Computed values

With transition-state theory on RPBE with r²SCAN+rVV10's prefactor, we obtain for a single Co adatom on one layer of pseudomorphic Pt on Ru(0001) (remark: not checked against measurements; the added element's arrangement is assumed; only a scale, as the barrier is under 3 kT) a surface-diffusion hop rate per path, lowest-barrier direction, 100 °C of 1.4e+11 s⁻¹, a surface-diffusion hop rate per path, lowest-barrier direction, 250 °C of 3e+11 s⁻¹ and a surface-diffusion hop rate per path, lowest-barrier direction, 400 °C of 4.7e+11 s⁻¹.